When Sr$_{2}$CuO$_{2}$I (space group R$\bar{3}$m) (-0.8% biaxial strain in the (0001) plane) is calculated with PET-MAD-S 1.6 (machine-learned potential), the volume is 24 Å³ per atom.
We ran r2SCAN+rVV10 on Fe$_{2}$Sb$_{3}$ (space group R$\bar{3}$c) (remark: doubtful) and found that its volume is 21 Å³ per atom.
When CsV$_{2}$S$_{2}$O (space group P4/mmm) is calculated with r²SCAN, the volume is 20 Å³ per atom.
We ran MS-B86bl on In$_{3}$Al$_{2}$B$_{3}$P$_{8}$ (space group P222) (-1% biaxial strain in the (010) plane) and found that its volume is 19 Å³ per atom.
When NaAgZn$_{2}$F$_{6}$ (space group P4/mmm) is calculated with r²SCAN, the volume is 13 Å³ per atom.
When Ag$_{3}$CuBr$_{8}$ (space group R$\bar{3}$m) (at 4 GPa) is calculated with GGA-PBEsol, the volume is 23 Å³ per atom.
When Ta$_{2}$CN (space group I4$_{1}$/amd) is calculated with GGA-PBEsol, the volume is 11 Å³ per atom.
We ran SG4 on La$_{5}$InSe$_{4}$ (space group I4/m) and found that its volume is 28 Å³ per atom.